Q: What does PBE0-D3(BJ) give for gaseous GaBr3(NH2Me)?
A: The dipole moment is 6.10 D, the ε_HOMO is -7.92 eV, the theoretical frontier orbital energy gap is 6.71 eV, the zero-point vibrational correction is 186.4 kJ/mol, the absolute entropy at 298 K (standard state) is 441 J/(mol K) and the calculated harmonic wavenumber of the strongest IR absorption band is 1060 cm-1.

Task: estimate the HSE06 on r2SCAN geometries result for germanium replacing nitrogen at the intrinsic stacking fault on the (111) plane in GaN in F-43m (charge state -1) (remark: not checked against measurements).
Answer: dopant segregation energy at the site closest to the fault plane, taken from the side of the polar fault with the lower dopant energy, negative values meaning segregation is favored 0.220 eV and minimum segregation energy over sites near the planar fault, for the side of the polar fault on which the defect has the lower energy, negative if bound to the fault 0.063 eV

Task: estimate the ωB97M-V//r2SCAN+rVV10 result for the reaction O-H* + SiMe2Cl2 → O-SiMe2Cl* + HCl (SiMe2Cl2 = dichlorodimethylsilane) on a-SiO2 with an OH site density of 4.1 sites/nm² (slab cell with a surface area of 1.45 nm²) (remark: not checked against measurements; one patch of a glass that a learned potential made; the reference surface relaxed to a lower form; the slab has a lower form).
Answer: reaction energy from the separated reactants to the adsorbed products -0.66 eV, overall reaction energy, separated reactants to separated products -0.40 eV and by-product desorption energy 0.26 eV

Task: estimate the PW6B95-D3(BJ)//ωB97X-D3(BJ) result for the gas-phase ligand-exchange reaction SiH(CH3)3 + Si2H6 → SiH2(CH3)2 + CH3SiH2SiH3 (remark: not checked against measurements).
Answer: molar reaction enthalpy ΔrH at T = 298 K 4.9 kJ/mol